DFT results

[RPBE ΔSCF on r2SCAN+rVV10 geometries] pristine NiAl(110), surface Ni atom (bonded to 6 Al and 4 Ni, and to In of the adsorbate; 0.2 Å below the adsorbate-free surface's top heavy atom) beside intact adsorbed InCl3, coverage 1.08 per nm² (remark: its lab check passed, but had no case like this): core-level Ni 2p3/2 binding energy (from the Fermi level, calibrated to one measured line) = 853.02 eV, core-level Ni 2p3/2 binding-energy shift (relative to the substrate's own line) = 0.15 eV
[PBEsol ΔSCF on r2SCAN+rVV10 geometries] clean (010)-oriented NiSi surface (Pnma convention, b shorter than a and c), surface Ni atom (bonded to 4 Si, and to Cl and Ta of the adsorbate; 0.3 Å above the adsorbate-free surface's top heavy atom) beside intact adsorbed TaCl5, coverage 0.89 per nm² (remark: its lab check passed, but had no case like this; the thin slab distorts; the surface is metastable, as it has a lower form; its calibration, in a metal, may not carry over; at best metastable, as a reacted form is lower): core-level Ni 2p3/2 binding energy (from the Fermi level, calibrated to one measured line) = 853.12 eV